First-principles data

Compound	System	Functional	Remark	Minimum non-bonding separation of adsorbate Cl from surface F [Å]
SiMe3Cl adsorbed on TiN(111), with a full layer of F in the places of the next N	associative (non-dissociative) adsorption at 1.08 nm⁻²	r2SCAN+rVV10	an idealized termination; at best metastable, as a reacted form is lower in r2SCAN+rVV10	3.21